Simulation summary

compound & symmetry & case & method & remark & result & experiment \\
\hline
wurtzite ZnO & - & (10$\bar{1}$0)-plane biaxial strain: -2.4% & r²SCAN & - & calculated E$_{g}$^dir 1.216 eV & unstrained ZnO (P63mc): band gap = 3.4 eV (0 K) \\
ordered SnSSe$_{0.5}$Te$_{0.5}$ & P2$_{1}$/m & - & PET-OMat-S (machine-learned potential) & doubtful: it relaxed to a cell whose proportions differ from the given one's by over 8% & formation energy -0.29 eV atom⁻¹ & - \\
1T-NbS$_{2}$ & - & -0.5% strain applied along the [0001] axis & r2SCAN+rVV10 & - & calculated band gap 0.00 eV & unstrained NbS2 (2H, P63/mmc): band gap = 0 eV (a metal, no gap) \\
Pd$_{8}$Ag & I4/mmm & (001)-plane biaxial strain: +2.4% & EAM (force field) & - & atomic volume 15.1 Å³/atom & - \\
Co$_{5}$Ni$_{4}$ & I4/mmm & +1.5% [001]/[110] shear strain & PET-OMat-S (machine-learned potential) & - & energy relative to the unstrained structure 1.037 meV per atom; shear stress 2.064 GPa & - \\
ordered TaSnS$_{3.5}$Se$_{0.5}$ & P3m1 & - & r2SCAN+D3(BJ) & - & a-axis lattice constant 3.531 Å; lattice constant c 23.92 Å; density 5.803 g/cm^3; mean NN distance 2.524 Å; minimum distance from Ta to its nearest neighbors 2.487 Å; longest Ta–X distance (X = first-shell neighbor) 2.608 Å & - \\
Fe$_{7}$Pd & I4/mmm & - & SevenNet-0 (machine-learned potential) & - & atomic volume 12.4 Å³/atom & - \\
Hf$_{8}$Ta & I4/mmm & - & r²SCAN & - & atomic volume 21.8 Å³/atom & - \\